Calculated properties

rev-vdW-DF2 gives an ordered monolayer of the thiol C8H18S (R-SH → RS* + H*, R = octyl, H* on a surface anion) on unmodified RuO₂ (110) surface (5.1 molecules/nm², 2 per cell) (remark: not checked against measurements; r2SCAN+rVV10's magnetism here may be an artefact; a packing that reacted further is lower, so the layer may not last; without spin, though the layer may be magnetic) a grafting energy per molecule from the vapour onto the ungrafted surface (favourable when negative) of -2.39 eV and an area-normalized reaction energy with respect to the uncoated substrate and the vapor (negative values favorable) of -12.2 eV/nm².
r2SCAN molecular dynamics gives one impact of a neutral 25 eV Ar atom on bare amorphous Al2O3 (incident along the normal, aimed at a point 0.1 Å from the highest Al atom, on a line that passes 0.10 Å from Al 0.5 Å below the top and 1.69 Å from O at the top, slab at 0 K, depths below the host's highest atom, negative above it) (remark: one trajectory, not a mean; a learned potential made the glass) a depth of the incident particle at 56 fs of -0.84 Å, a depth of the incident particle at 81.4 fs of -1.21 Å, a depth of the incident particle at 106.4 fs of -1.60 Å and a depth of the incident particle at 131.2 fs of -1.98 Å.
r2SCAN-D4 on a saddle from the learned potential OrbMol-v2 predicts that vapor-phase SiH₂Cl₂ addition to RuOF₄ producing Ru(SiH₂ClO)ClF₄ (remark: not checked against measurements; DFT didn't confirm this saddle) has a relative electronic energy of the TS, triplet path, referenced to infinitely separated reactants of 93.7 kJ mol⁻¹.
transition-state theory with Eckart tunneling on PBE0-D3(BJ)//ωB97X-D3(BJ) predicts that the gas-phase ligand exchange GaF3 + Si(CH3)3(N(CH3)2) → Ga(N(CH3)2)F2 + SiF(CH3)3 (remark: not checked against measurements; overstated, as the saddle lies below the reactants) has a log10 of the high-pressure-limit rate constant (cm³ molecule⁻¹ s⁻¹) at 100 °C of -9.6, a log10 of the high-pressure-limit rate constant (cm³ molecule⁻¹ s⁻¹) at 200 °C of -9.7, a log10 of the high-pressure-limit rate constant (cm³ molecule⁻¹ s⁻¹) at 300 °C of -10.5 and a log10 of the high-pressure-limit rate constant (cm³ molecule⁻¹ s⁻¹) at 400 °C of -11.3.
DFT-PBEsol predicts that the band of the O-H stretch of hydrogen-bonded OH bonded to Si (the higher in wavenumber of 2 such; one mode per cell) at the reacting site after the step O-H* + O-Hf(OH)3* → (O)2Hf(OH)2* + H2O (earlier: HfCl4 binds at O-H and loses Cl as HCl, then H2O replaces the grafted group's Cl with OH, releasing HCl (three times)) on amorphous SiO2 with 4.1 OH per nm² (1.5 nm² cell) (remark: not checked against measurements; one small patch, and a learned potential made the glass; the product may have lower forms) has an integrated IR absorption intensity per cell, polarised along the surface normal of 9.5 km/mol.
RPBE//r2SCAN+rVV10 gives the etch step SF4(g) → F (on 1 Ga) + SF3 (on 1 Sb) (SF4 breaking its S-F bond) on unpassivated GaSb(110) surface (lateral cell size: 1.58 nm²) (remark: not checked against measurements) a product energy relative to the separated reactants of -0.01 eV.
hybrid DFT (HSE06) predicts that a Hf–H defect pair (Hf_La–Hᵢ) in A-type lanthanum sesquioxide (charge -1, spin 1/2, about Cs symmetry, nucleus: H with 1 Hf at 2.10 Å and 4 La at 2.53 to 2.90 Å, part of the defect, 5.99 Å from the atom with the most spin) (remark: a lower, rearranged state exists; the cell is far too small for this state) has a ¹H A-tensor principal component of least magnitude of 3.70 MHz, a ¹H hyperfine parameter A2 (principal values ordered by magnitude) of 3.77 MHz and a largest-magnitude eigenvalue of A(¹H) of 4.83 MHz.
DFT (r2SCAN) predicts that vacancy-assisted vanadium migration in orthorhombic ZrSi₂ (zirconium disilicide) in No. 63 (Zr-site substitution with a V_Zr partner, c < a < b setting) (remark: not checked against measurements) has a solute–vacancy binding enthalpy at 0 K (positive when the pair is bound) of 0.32 eV.
RPBE + harmonic transition-state theory on rescaled r2SCAN geometries and vibrations gives Clᵢ migration in tetragonal N₃Nb₄ in No. 139 (Cl kicks out N and occupies its site en route, parallel to [001], the direction of fastest transport, in 1 bar Cl₂, dilute-solution approximation, ignoring compound precipitation) (remark: not checked against measurements; the small cell strains the saddle, raising its energy; a lower path may have been missed) a log₁₀[Φ/(atoms m⁻¹ s⁻¹)] at 100 °C of -74.1, a log₁₀[Φ/(atoms m⁻¹ s⁻¹)] at 400 °C of -33.1 and a log₁₀[Φ/(atoms m⁻¹ s⁻¹)] at 800 °C of -14.1.
HSE06 ΔSCF on r2SCAN+rVV10 geometries gives a C atom (bonded to H and 2 C) of intact adsorbed acetylacetone (enol) on hydroxylated anatase TiO₂(001) slab with 4.7 terminally bound OH per nm² of surface (coverage = 0.78/nm2) (remark: the real surface's full reconstruction is left out) an EB(C 1s) (adsorbate-free surface E_vac = 0, calibrated to one experimental line) of 290.40 eV.
DFT (r2SCAN) predicts that an In atom (neighbours O at 2.09, 2.11, 2.11, 2.15 and 2.31 Å; nearest metal Ga at 3.09 Å; 4.06 Å from the defect) at an O vacancy holding one H (charge 0; as H on metal; the missing O was bonded to 2 In and 2 Ga; nearest metals Ga at 1.7 Å, Ga at 2.3 Å, In at 2.4 Å, In at 2.6 Å and Ga at 3.6 Å) in amorphous oxide of In and Ga in the atomic ratio 1:2 (remark: a learned potential made the glass; it may ionize in a larger cell; this form is never the stable one in HSE06) has a s-projected atomic spin population (PAW sphere) of 0.004 electrons, an α minus β p-electron population in the atom's PAW sphere of 0.002 electrons and an atomic d spin population ρd within the PAW radius of 0.001 electrons.
G0W0@ωB97X-D3(BJ)//ωB97X-D3(BJ) predicts that gaseous Ir(O)H2 (name: dihydridooxoiridium) (remark: not checked against measurements) has an EB of occupied level 1 (numbered from the HOMO, degenerate levels grouped) of 9.4 eV, an EB of occupied level 2 (numbered from the HOMO, degenerate levels grouped) of 9.7 eV, an EB of occupied level 3 (numbered from the HOMO, degenerate levels grouped) of 9.9 eV, an EB of occupied level 4 (numbered from the HOMO, degenerate levels grouped) of 10.1 eV, an EB of occupied level 5 (numbered from the HOMO, degenerate levels grouped) of 10.6 eV and an EB of occupied level 6 (numbered from the HOMO, degenerate levels grouped) of 12.7 eV.